First-principles data

| Compound | System | Theory | Remark | Core-level In 3d5/2 binding energy (from the vacuum level of the adsorbate-free surface, calibrated to one measured line) [eV] |
|---|---|---|---|---|
| bare bixbyite In2O3(111) | surface In atom (bonded to 5 O, and to N of the adsorbate; 1.2 Å below the adsorbate-free surface's top heavy atom) beside intact adsorbed SiMe3(NMe2), coverage 0.56 per nm² | HSE06 ΔSCF on r2SCAN+rVV10 geometries | its lab check passed, but had no case like this; its calibration, in a metal, may not carry over | 449.53 |
| bare InP(110) | surface In atom (bonded to 3 P, and to 2 F of the adsorbate; 2.4 Å below the adsorbate-free surface's top heavy atom) beside reacted ClF3 (split into Cl (on In and P), 2 × F (on In) and F (on P)), coverage 0.68 per nm² | HSE06 ΔSCF on r2SCAN+rVV10 geometries | its lab check passed, but had no case like this; its calibration, in a metal, may not carry over; other products may be lower | 449.39 |